First-principles data

crystal, space group, theory, remark, result
Re4PrSi2, Cmmm, r²SCAN, -, bulk modulus B 177 GPa
Fr3FeF6, Fm-3m, HSE06, -, calculated E_gap 5.29 eV
VRhRbCl6, P312, HSE06, -, calculated minimum direct band gap 2.01 eV
AlFeY2O6, P21/c, r2SCAN+U, -, E_f -3.28 eV atom⁻¹
KBiMnCl6, P-31c, r2SCAN+U+rVV10, -, magnetic moment per atom 0.56 Bohr magnetons per atom
Sn6AuPd3, R-3m, r²SCAN, -, bulk modulus B 92 GPa
WSc2BiO8, Cmmm, r²SCAN, -, imaginary part of the interband dielectric function at 3 eV 2.2; imaginary part of the interband dielectric function at 5 eV 4.7
K4Sm3TbTe8, R-3m, HSE06, 4f levels left out, bandgap calculated with spin–orbit coupling (SOC) 1.56 eV
NpNa2SbSe4, P2/m, r2SCAN+rVV10, -, E_f -1.22 eV atom⁻¹
RuCoMg2P2, Ibam, r²SCAN, -, C11 252 GPa; C12 84.3 GPa; C13 63.5 GPa; C22 210 GPa; C23 76.4 GPa; C33 244 GPa
Au6CuNi, I4/mmm, r²SCAN, -, shear modulus of elasticity 23.8 GPa; Young's modulus 67.9 GPa; Poisson ratio (ν) 0.43; density 17 g/cm^3; bulk modulus B 158 GPa; universal anisotropic index 4.7
In2Au2Ag, P4/mbm, r²SCAN, -, imaginary part of the interband dielectric function at 0.5 eV 93; imaginary part of the interband dielectric function at 0.75 eV 58; imaginary part of the interband dielectric function at 1 eV 44; imaginary part of the interband dielectric function at 1.25 eV 37; imaginary part of the interband dielectric function at 1.5 eV 25; imaginary part of the interband dielectric function at 2 eV 14